Computed values

[r²SCAN] polar orthorhombic (Pca21) Hf₀.₅Zr₀.₅O₂ with Sc on 12.5% of the cation sites and Nb on 12.5% of the cation sites, stress-free, one SQS (Hf₁₂Zr₁₂Sc₄Nb₄O₆₄), homogeneous switching, polar layers become spacers and spacers become polar (remark: not checked against measurements; another path to the same state is lower): transition-state energy for polarization switching, relative to the initial polar state = 51.8 meV per formula unit
[HSE06 on r²SCAN+rVV10 geometries] Mg and Zr co-doped wurtzite GaN (25% and 25% of cation sites, respectively), zero external stress, single Ga₂₄Mg₁₂Zr₁₂N₄₈ SQS cell, concerted ferroelectric switching via layered hexagonal geometry (remark: not checked against measurements): transition-state energy for polarization switching, relative to the initial polar state = 123.5 meV per formula unit
[HSE06 on r²SCAN+rVV10 geometries] polar orthorhombic (Pca21) HfO2 with V on 12.5% of the cation sites and N on 6.25% of the anion sites, stress-free, one quasi-random Hf28V4O60N4 cell, uniform polarization reversal through the tetragonal structure (remark: not checked against measurements; the tetragonal structure is distorted): transition-state energy for polarization switching, relative to the initial polar state = 90.5 meV per formula unit
[r²SCAN+rVV10] orthorhombic Pca2_1 Hf₀.₅Zr₀.₅O₂ with La and Ti on 6.25% and 3.12% of the cation sites and compensating V_O on 1.56% of the O sites, stress-free, one SQS (Zr₁₅Hf₁₄La₂TiO₆₃), homogeneous switching, polar layers become spacers and spacers become polar (remark: not checked against measurements): transition-state energy for polarization switching, relative to the initial polar state = 37.8 meV per formula unit, energy of the switched state relative to the initial state, with the dopant sites unchanged = 2.2 meV per formula unit, spontaneous polarisation along c, taken as half the switched charge = 48.2 μC/cm2
[GGA-PBEsol] polar orthorhombic ZrO₂ (space group 29) with cation-site Sc at 6.25% and compensating O vacancies on 1.56% of the O sublattice, (111) film, 0% biaxial strain, one Zr₃₀Sc₂O₆₃ SQS, lowest-barrier unconstrained switching path found, 32 f.u. (remark: not checked against measurements; its saddle is one of uniform reversal): transition-state energy for polarization switching, relative to the initial polar state = 28.1 meV per formula unit
[GGA-PBEsol] polar orthorhombic HfO₂ (space group 29) with cation-site Ca at 3.12% and compensating O vacancies on 1.56% of the O sublattice, biaxially strained (-2%) (001) film, single Hf₃₁CaO₆₃ SQS, coherent polarization reversal, O-crossing path through Pbcm (cation planes traversed) (remark: not checked against measurements): transition-state energy for polarization switching, relative to the initial polar state = 145.6 meV per formula unit, energy of the switched state relative to the initial state, with the dopant sites unchanged = -0.2 meV per formula unit, spontaneous polarisation along c, taken as half the switched charge = 65.5 μC/cm2
[r²SCAN+rVV10] polar orthorhombic (Pca21) ZrO2 with Al on 6.25% of the cation sites and compensating vacancies on 1.56% of the O sites, (111) film at 0% biaxial strain, one quasi-random Zr30Al2O63 cell, uniform polarization reversal with oxygen crossing the cation planes, through Pbcm (remark: not checked against measurements): transition-state energy for polarization switching, relative to the initial polar state = 131.0 meV per formula unit, energy of the switched state relative to the initial state, with the dopant sites unchanged = 15.7 meV per formula unit, spontaneous polarisation along c, taken as half the switched charge = 73.7 μC/cm2, out-of-plane spontaneous polarization = 43.0 μC/cm2
[HSE06 on r²SCAN+rVV10 geometries] GaN (wurtzite), Sc content 50% of cation sites, zero external stress, single Ga₂₄Sc₂₄N₄₈ SQS cell, concerted ferroelectric switching via layered hexagonal geometry (remark: not checked against measurements): transition-state energy for polarization switching, relative to the initial polar state = 87.9 meV per formula unit
[HSE06 on r²SCAN+rVV10 geometries] polar Pca2₁ orthorhombic ZrO₂, (111) film, +3% biaxial strain, homogeneous switching via Pbcm with O crossing the cation planes (remark: not checked against measurements): transition-state energy for polarization switching, relative to the initial polar state = 196.5 meV per formula unit
[r²SCAN+rVV10] wurtzite GaN with Mg on 25% of the cation sites and Si on 25% of the cation sites, stress-free, one quasi-random Ga24Mg12Si12N48 cell, lowest unconstrained path found for polarization reversal in 48 formula units (remark: not checked against measurements): transition-state energy for polarization switching, relative to the initial polar state = 109.6 meV per formula unit
[HSE06 on r²SCAN+rVV10 geometries] wurtzite GaN with 18.8% Zn on the cation sublattice compensated by V_N on 6.25% of N sites, zero external stress, single Ga₃₉Zn₉N₄₅ SQS cell, concerted ferroelectric switching via layered hexagonal geometry (remark: not checked against measurements): transition-state energy for polarization switching, relative to the initial polar state = 359.5 meV per formula unit
[HSE06 on r²SCAN+rVV10 geometries] AlN (wurtzite), Gd content 33.3% of cation sites, Al₃₂Gd₁₆N₄₈ SQS (one configuration), (0001) film strained biaxially by -2%, homogeneous +P to -P or reverse switching through the layered hexagonal structure (remark: not checked against measurements): transition-state energy for polarization switching, relative to the initial polar state = 461.0 meV per formula unit
[HSE06 on r²SCAN+rVV10 geometries] wurtzite Al0.67Sc0.33N with La on 16.7% of the cation sites, (0001) film at +1% biaxial strain, one quasi-random Al24Sc16La8N48 cell, uniform polarization reversal through the layered hexagonal structure (remark: not checked against measurements): transition-state energy for polarization switching, relative to the initial polar state = 215.8 meV per formula unit
[r²SCAN] polar orthorhombic (Pca21) HfO2 with Ti on 6.25% of the cation sites, (001) film at -3% biaxial strain, one quasi-random Hf30Ti2O64 cell, uniform polarization reversal with oxygen crossing the cation planes, through Pbcm (remark: not checked against measurements): transition-state energy for polarization switching, relative to the initial polar state = 118.9 meV per formula unit, energy of the switched state relative to the initial state, with the dopant sites unchanged = 0.1 meV per formula unit, spontaneous polarisation along c, taken as half the switched charge = 66.5 μC/cm2
[GGA-PBEsol] Al₀.₇₅Sc₀.₂₅N (wurtzite), Ga content 33.3% of cation sites, zero external stress, single Al₂₀Ga₁₆Sc₁₂N₄₈ SQS cell, concerted ferroelectric switching via layered hexagonal geometry (remark: not checked against measurements): transition-state energy for polarization switching, relative to the initial polar state = 171.5 meV per formula unit, energy of the switched state relative to the initial state, with the dopant sites unchanged = 3.0 meV per formula unit
[GGA-PBEsol] GaN (wurtzite), In content 25% of cation sites, cell relaxed to zero stress, single Ga₃₆In₁₂N₄₈ SQS, lowest-energy polarization inversion path found with no imposed uniformity, 48 f.u. (remark: not checked against measurements): transition-state energy for polarization switching, relative to the initial polar state = 108.0 meV per formula unit